LAK gives high tridymite (silicon(IV) oxide) a mean electron mass of 0.59 electron masses. In experiments on SiO2 (amorphous), the electron mass is 0.5 m_e (film, tunnelling effective mass, thermally grown thin oxide, Fowler-Nordheim tunnelling).